TASK predicts that monoclinic TlSbF₄ [C2, no. 5] (-2% (001) biaxial strain) has a computed band gap of 5.9 eV.
TM gives La3InCu4O8 [R-3m] (remark: doubtful: it includes the strain energy of another functional's geometry) a formation energy of -2.0 eV per atom.